First-principles data

1. amorphous In-Ga-Zn-O (In:Ga:Zn = 1:3:6), O atom (bonded to 1 Ga and 2 Zn; 3.97 Å from the defect) at interstitial H (charge -1; as H on metal; nearest metals Ga at 1.6 Å, Zn at 2.0 Å, Zn at 2.1 Å, Zn at 3.2 Å and Zn at 3.3 Å): r2SCAN (remark: not checked against measurements; a learned potential made the glass; usually not the lowest form at this charge; without the cell's charged background, about 0.2 eV higher per unit of positive charge; with the core hole its sign may differ) initial-state O 1s core-level shift (CLS) from the mean O binding energy in the defect-free film -0.43 eV, initial-state O 1s core-level binding energy shift relative to the same atom in the defect-free structure 0.07 eV
2. a-GaZnO (Ga:Zn = 2:1), O atom (bonded to 2 Ga and 1 Zn; 2.62 Å from the defect) at an O vacancy (charge 0; the missing O was bonded to 3 Ga; nearest metals Ga at 1.6 Å, Ga at 1.7 Å, Ga at 2.4 Å, Ga at 2.8 Å and Zn at 3.1 Å): HSE06 on r²SCAN geometries (remark: such values missed their lab check; a learned potential made the glass; includes a lasting rearrangement of the glass) ¹⁷O quadrupolar coupling constant C_Q 5.39 MHz
3. W(110) with 3.5×10¹⁴ cm⁻² I adsorbed on the terrace, etch step *WI + *I → WI2(g) (the W is an adatom, and takes I from the terrace), surface area of 1.13 nm² per cell: transition-state theory on RPBE//r²SCAN+rVV10 (remark: not checked against measurements; another form of the site takes a further ligand with no barrier; the products lie above the transition state) log10[k(25 °C)/s⁻¹] for crossing the barrier 10.8, log10[k(250 °C)/s⁻¹] for crossing the barrier 11.6, log10[k(600 °C)/s⁻¹] for crossing the barrier 12.0
4. low-k organosilicate glass (SiCOH) with a 1:3 CH3:Si ratio (Si<sub>30</sub>C<sub>10</sub>O<sub>55</sub>H<sub>30</sub> supercell), one CH4 molecule, one cell's bottleneck site, center-to-nearest-atom distance 1.53 Å in the unperturbed glass, closest contact pair H/H at 2.12 Å, evaluated at the saddle point: r²SCAN+rVV10 (remark: the glass is a bond-switching model; a lower path may be missing) 13th highest harmonic frequency from the guest-only partial Hessian 220 cm^-1, 14th highest harmonic frequency from the guest-only partial Hessian 190 cm^-1
5. extra O atom at an interstitial site near the amorphous Al<sub>2</sub>O<sub>3</sub>/amorphous InGaZnO<sub>4</sub> interface, 3.9 Å into the amorphous InGaZnO4 from interface 1, bonded to 1 Ga + 2 O at charge +2, bonded to 1 Ga + 2 In at charge -2: HSE06 (remark: one site in one model; the glass itself may hold the carrier; its depth differs with its charge; this method missed its lab check) E(+2/+1) − E<sub>V</sub>, with E<sub>V</sub> of amorphous InGaZnO<sub>4</sub> 0.71 eV, E<sub>c</sub> − E(+2/+1), amorphous InGaZnO<sub>4</sub> 1.92 eV, E(+2/+1) − E<sub>V</sub>, with E<sub>V</sub> of amorphous Al<sub>2</sub>O<sub>3</sub> 0.28 eV, E<sub>c</sub> − E(+2/+1), amorphous Al<sub>2</sub>O<sub>3</sub> 5.16 eV
6. aluminum [Fm-3m], neutral vacancy: RPBE on rescaled r²SCAN geometries (remark: not checked against measurements) defect formation enthalpy ΔH<sub>f</sub> 0.58 eV [expt.: Al (fcc, Fm-3m): vacancy formation energy = 0.67 eV]
7. amorphous InGaZnO<sub>4</sub> (a-InGaZnO<sub>4</sub>), Ga atom (bonded to 4 O; 3.38 Å from the defect) at an O vacancy holding two H (charge +2; as one H on metal and a hydroxyl; the missing O was bonded to 2 In and 1 Zn; nearest metals In at 2.0 Å, In at 2.3 Å, Zn at 2.7 Å, Ga at 3.4 Å and Ga at 3.6 Å): r2SCAN (remark: such values missed their lab check; a learned potential made the glass; the structure isn't a minimum in HSE06; the sign means little, as η is near 1) ⁷¹Ga NMR quadrupolar coupling parameter C_Q 13.6 MHz, asymmetry parameter of the nuclear quadrupole interaction 0.97
8. gas-phase electron-impact dissociative ionization SiHClI<sub>2</sub> + e⁻ → H⁺ + SiClI<sub>2</sub> + 2e⁻: r²SCAN-D4//ωB97X-D3(BJ) (remark: not checked against measurements) thermochemical onset at 0 K 17.02 eV
9. freestanding (210)-oriented antipolar Pbca ZrO<sub>2</sub> thin film with a thickness of 5 cation layers, pristine surface, indexed using lattice parameters 10.1, 5.3 and 5.1 Å: PBEsol on r²SCAN+rVV10 geometries (remark: not checked against measurements) specific surface energy (mean of both faces) 1.62 J/m², ΔE<sub>tot</sub> w.r.t. the bulk P21/c phase 792.4 meV per cation, bulk energy of the parent phase with respect to monoclinic P21/c bulk 41.0 meV per cation, absolute difference in E<sub>vac</sub> between the top and bottom surfaces 0.11 eV
10. wurtzite-type AlN with zinc substituted on 8.33% and silicon on 8.33% of the cation sites, fully relaxed, single Al<sub>40</sub>Zn<sub>4</sub>Si<sub>4</sub>N<sub>48</sub> SQS, single domain: r²SCAN+rVV10 frozen-ion piezoelectric constant e33 -0.48 C/m2, ionic contribution to the piezoelectric coefficient e33 1.88 C/m2, frozen-ion elastic constant C33 483 GPa
11. fluorinated In<sub>2</sub>O<sub>3</sub>(111) surface of the bixbyite phase at a F coverage of 3.4 nm⁻², reaction In* + F* + SiCl4(g) → InCl* + SiFCl3(g) at a top In atom (originally bonded to 3 O and 3 F), surface area of 1.78 nm² per cell: RPBE//r²SCAN+rVV10 (remark: not checked against measurements) reaction energy of the ligand's uptake -0.64 eV
12. wurtzite gallium(III) nitride [P6<sub>3</sub>mc], arsenic-on-nitrogen substitution neighboring a gallium vacancy, charge -2, spin 1/2, about Cs symmetry, nucleus: Ga with 4 N at 1.87 to 1.98 Å, 3.09 Å from the atom with the most spin, mean of 3 alike: PBEsol on HSE06 geometries (remark: the isotropic part lacks core polarization) isotropic hyperfine parameter a(⁶⁹Ga) -17.1 MHz, ⁶⁹Ga anisotropic hyperfine parameter b (A∥ = a + 2b) 0.63 MHz
13. a-HfO<sub>2</sub> (6.7 OH/nm²), (cyclopentadienyl)tris(dimethylamido)hafnium adsorbed on a full inhibitor layer of methanesulfonic acid (bound by MeSO3H + OH* → CH3SO3* + H2O; 4.2 per nm²), cell footprint 1.19 nm², gas pressure set to 10 Pa: transition-state theory on ωB97M-V//r²SCAN+rVV10 (remark: not checked against measurements; one patch of a glass that a learned potential made; with estimated vibrations) log10(θ) at adsorption-desorption equilibrium for the intact molecule, 250 °C, reactions ignored -7.6
14. bare Ru(0001), full inhibitor layer of pinacolborane (bound by HBpin → BC6H12O2* + ½ H2), 1.57 nm² cell, 2.5 molecules per nm²: optB88-vdW//r²SCAN+rVV10 (remark: r2SCAN+rVV10 missed its lab check on layers' densities and losses) average ΔE of reaction per molecule -1.03 eV, ΔE<sub>rxn</sub> for re-adsorbing the most weakly bound molecule -0.85 eV
15. cluster of 5 Ru atoms on Ir(111), without surface reaction: RPBE (remark: the same calculation in r2SCAN+rVV10 missed its lab check) energy of the heaped or upright form less the flat-lying form 0.28 eV
16. gaseous Ta(O)H(OiPr)2, name: hydridodiisopropoxooxotantalum: ωB97M-V//ωB97X-D3(BJ) (remark: not checked against measurements; the ion is at best metastable) negative-ion vertical detachment energy 0.93 eV